Simulation summary

[Ga(H2PO2)(H2O)5]2+ cation in aqueous media, octahedral, singlet, ligand bound by 1 O; ligand, in any protonation state: hypophosphite; B3LYP-D4/C-PCM with no outer waters; distance between gallium and the coordinating oxygen of the ligand 1.906 Å; shortest Ga–OH2 bond length 1.994 Å; longest Ga–O(H2O) bond 2.029 Å